Simulation summary

* α-cristobalite SiO2(101) slab bearing 4.9 single silanols (≡Si-OH) per square nanometer of surface, band of the N-H stretch of NH bonded to Hf and N (one mode per cell) at the reacting site after the step O-HfCl3* + N2H4 → O-HfCl2(NHNH2)* + HCl (earlier: HfCl4 binds at O-H and loses Cl as HCl), cell covering 1.6 square nanometres: PBEsol (remark: the product may have lower forms) mean bond distance of the stretching bonds 1.025 Å
* Si(001)-(2×1) surface terminated with hydrogen except at the reaction site, band of the Ge-Si stretch of SiH3 bonded to Ge (mixed with the motion of the slab's own bonds; one mode per cell) at the reacting site after the step SiH4(g) → SiH3* + H* (at the two atoms of one dimer (bare Si and bare Ge)), cell covering 2.4 square nanometres: PBEsol (remark: the product may have lower forms) mean bond distance of the stretching bonds 2.374 Å